Calculated properties

The (110) surface of CoNiSi (Pnma) (8.8 Å film) was studied in r2SCAN, where its mean distance to the nearest neighbour equals 2.278 Å, its distance between the film's outermost nuclei equals 8.217 Å and its shortest distance between two atoms equals 2.236 Å.
a hexagonal KAg2(10-10) slab (P6_3/mmc, hexagonal) (slab thickness = 5.0 Å) was studied in r2SCAN, where its mean distance to the nearest neighbour equals 3.022 Å, its distance between the film's outermost nuclei equals 4.182 Å and its shortest distance between two atoms equals 2.729 Å.